First-principles data

## hexagonal Ni2MgTe3 [P6_322, hexagonal]
LDA results
remark: doubtful: it includes the strain energy of another functional's geometry
energy of mixing from MgTe and NiTe in the P63/mmc structure: 197.1 meV/atom